hybrid DFT (HSE06) gives the (100) facet of orthorhombic Rb₂KOCl (Cmcm) (8.2 Å thick layer) a γ_surf of 0.29 J m⁻².

r2SCAN+SOC gives the (100) facet of tetragonal Ba₂Sc₂Sb₂P (I4/mmm) (7.4 Å thick layer) (remark: doubtful: it includes the strain energy of another functional's geometry) a γ_surf of 0.72 J m⁻².

DFT (r2SCAN) gives the (100) facet of tetragonal BaMg₂AgSi (I4mm) (9.1 Å thick layer) a γ_surf of 0.85 J m⁻².

r2SCAN+SOC gives the (100) facet of monoclinic Mo₃Al₈ (C2/m) (4.5 Å thick layer) a γ_surf of 2.25 J m⁻².

hybrid DFT (HSE06) gives the (110) facet of tetragonal Pb₃SnSe₄ (P4/mmm) (9.1 Å thick layer) (remark: doubtful) a γ_surf of 0.18 J m⁻².

DFT-PBEsol predicts that the (11-20) facet of rhombohedral ScZrP₂ (R-3m) (5.5 Å thick layer) has a γ_surf of 1.80 J m⁻².

DFT (r2SCAN) gives the (001) surface of MgS2 (Pa-3) (6.1 Å film) a γ_surf of 0.44 J m⁻².

HISS gives the (11-20) facet of trigonal NiAuSnBi (P3m1) (8.4 Å thick layer) (remark: doubtful: it includes the strain energy of another functional's geometry) a γ_surf of 0.83 J m⁻².

WC gives the (010) facet of orthorhombic AgCuNiSn (Ama2) (4.5 Å thick layer) (remark: doubtful: it includes the strain energy of another functional's geometry) a γ_surf of 0.97 J m⁻².

hybrid DFT (HSE06) gives the (010) facet of monoclinic AgMnO₄ (P2₁/c) (4.2 Å thick layer) a γ_surf of 0.09 J m⁻².

hybrid DFT (HSE06) predicts that the (110) facet of tetragonal Pt₃Cu (P4/mmm) (5.8 Å thick layer) (remark: doubtful: it includes the strain energy of another functional's geometry) has a γ_surf of 1.93 J m⁻².

r2SCAN+SOC gives the (100) facet of orthorhombic Ca₂Pd₂Ag (Immm) (8.9 Å thick layer) (remark: doubtful: it includes the strain energy of another functional's geometry) a γ_surf of 0.99 J m⁻².